Formula & Space group & Case & Theory & Remark & Result \\
\hline
LuAlB2O6 & R-3 & Cd substituting for Al, 1 in 4 & DFT (r2SCAN) & - & a-axis lattice constant 4.726 Å; c lattice constant 15.37 Å; mean dopant-site bond length (CN = 6) 2.183 Å; relative change in volume per atom 4.553 % \\
2H-AlAgO$_2$ & - & (10$\bar{1}$0) slab, 12.5 Å slab & r2SCAN+SOC & doubtful: it includes the strain energy of another functional's geometry & specific surface energy 1.05 J/m2 \\
orthorhombic W$_3$TaS$_2$Se$_6$ & Pmm2 & tellurium at the selenium position (site 1 of 3), 1 of 12 replaced & OFR2 & doubtful: it includes the strain energy of another functional's geometry & energy of substitution 0.81 eV \\
Cr3Si-type Mo$_3$Si & - & - & rVV10 & - & DOS within ~0.4 eV of E$_F$ 0.495 states/eV per atom \\
YRh2GaSi & P4/nmm & (100) surface, 8.1 Å film & DFT (LDA) & doubtful & DOS within ~0.2 eV of E$_F$ 0.548 states/eV per atom \\
orthorhombic NiPt$_5$As & Pmmm & phosphorus at the arsenic position, 1 of 4 replaced & DFT (r2SCAN) & doubtful: it includes the strain energy of another functional's geometry & energy of substitution -0.99 eV \\
cubic Ta$_4$Ba$_3$O$_{12}$ & Im$\bar{3}$m & sulfur at the oxygen position, 8.33% S-doped & DFT (r2SCAN) & - & mean dopant-site bond length (CN = 2) 2.367 Å; relative change in volume per atom 5.265 % \\
monoclinic Al$_2$GaInO$_6$ & C2/c & (001) slab, 5.2 Å slab & DFT (PBEsol) & - & specific surface energy 1.15 J/m2 \\
BaSrIrGa & R3m & (11-20) surface, 4.3 Å film & DFT (PBEsol) & doubtful & DOS within ~0.2 eV of E$_F$ 0.682 states/eV per atom \\
rhombohedral AcFBrI & R3m & 2D sheet, 2-layer-thick film & r2SCAN+D3(BJ) & doubtful & IP 6.87 eV \\
MnFe2Ni & R-3m & (11-20) surface, 7.3 Å film & DFT (PBEsol) & doubtful & electron work function 4.18 eV \\
SnGeSe$_4$ & - & bismuth at the tin position in a sheet, 1 of 4 replaced & WC & - & electron work function 5.87 eV \\
Heusler SnCo$_2$Mn & - & silver at the manganese position, 12.5% Ag-doped & PBEsol+DMFT & - & largest screened d-shell local moment in the paramagnetic phase 3.546 μ_B; largest instantaneous d-shell moment m$_{inst}$ 3.698 μ_B \\
orthorhombic Zn$_4$CdS$_5$ & Imm2 & (100) slab, 3.8 Å slab & DFT (r2SCAN) & - & conduction band minimum below the vacuum level 3.24 eV \\
rhombohedral TaBiBa$_2$O$_6$ & R$\bar{3}$ & lutetium at the tantalum position, 1 of 4 replaced & DFT (PBEsol) & doubtful & total spin magnetic moment of the cell 0.166 μ_B; largest local spin magnetic moment μ$_{spin}$ 0.015 μ_B \\
CaYNi2As2 & P-3m1 & - & PET-OMat-S (machine-learned potential) & - & formation enthalpy -0.95 eV/atom \\